Simulation summary

We ran DFT-r2SCAN on Ca4In2Sn5 (space group P2/m) and found that its V$_{zz}$(In) is 6.61 ×10²¹ V/m², its EFG asymmetry parameter η at the In site is 0.40, its magnitude of e²qQ/h at the In site is 123 MHz and its maximum indium nuclear quadrupole resonance (NQR) frequency is 20.3 MHz.

When RbIn$_2$NpBr$_6$ (space group R3) is calculated with r2SCAN+rVV10, the Np–Br nearest-neighbor distance is 2.88 Å, the In–Br nearest-neighbor distance is 3.14 Å and the Rb–Br nearest-neighbor distance is 3.30 Å.

We ran r2SCAN+rVV10 on KCu$_2$InCl$_8$ (space group P-1) and found that its m*$_{DOS}$ (electrons) is 12 m_e, its effective DOS N$_c$ (T = 300 K) is 1.1e+21 per cm³, its E(next same-spin CB) − E(lowest CB) is 0.00 eV, its m$_h$ is 5.9 m_e, its valence band DOS mass is 9.8 m_e and its effective DOS N$_v$ (T = 300 K) is 7.7e+20 per cm³.

We ran DFT-r2SCAN on the 99Ru Mössbauer spectrum of La3RuAg2 (space group Immm) and found that its Ru isomer shift relative to Ru metal is 0.38 mm/s, its ruthenium nuclear quadrupole coupling e²Qq is -0.46 mm/s, its V$_{zz}$(Ru) is -5.89 ×10²¹ V/m² and its EFG asymmetry parameter η at the Ru site is 0.39.